First-principles data

Compound  Symmetry  Method  Remark  Result
Cu3O4  C2/c, #15  r²SCAN+U+rVV10  the magnetic order is undecided  highest magnetic moment on any atom 0.65 Bohr magnetons; volume magnetization μ_0M 0.16 T; energy change from FM to the most stable non-FM ordering 1 meV per magnetic atom
CoRu  Pmma, #51  r2SCAN  -  highest magnetic moment on any atom 1.68 Bohr magnetons; volume magnetization μ_0M 0.00 T; absolute value of the spin polarization at E_F 0.00 %; energy change from FM to the most stable non-FM ordering -28 meV per magnetic atom
Al13TiO7N9  Pm  r2SCAN  -  highest magnetic moment on any atom 1.22 Bohr magnetons; volume magnetization μ_0M 0.00 T; energy change from FM to the most stable non-FM ordering -8 meV per magnetic atom
Sc2Ti6C7  C2/m  r2SCAN  the magnetic order is undecided  highest magnetic moment on any atom 0.07 Bohr magnetons; volume magnetization μ_0M 0.06 T; absolute value of the spin polarization at E_F 25 %